Computed values

Crystal, Symmetry, Functional, Result
Rb2TiCl4F2, C2/m, HSE06 hybrid DFT, calculated VBM–CBM gap 3.49 eV
Li2CaO2, P-3m1, BEEF-vdW, E_form -2.33 eV/atom